We ran r²SCAN+rVV10 on the band of the rock of CH3 bonded to Si (the 3rd highest in wavenumber of 3 such; one mode per cell) at the reacting site after the step O-H* + SiMe3(NMe2) → O-SiMe3* + HNMe2 on amorphous SiO2 after drying (1.4 free OH/nm², with strained, exposed Si) (1.5 nm² cell) (remark: such values missed their lab check in r2SCAN+rVV10; one small patch, and a learned potential made the glass; the product may have lower forms) and found that its ν̃_harm is 685 cm^-1 and its harmonic frequency with H replaced by D is 514 cm^-1.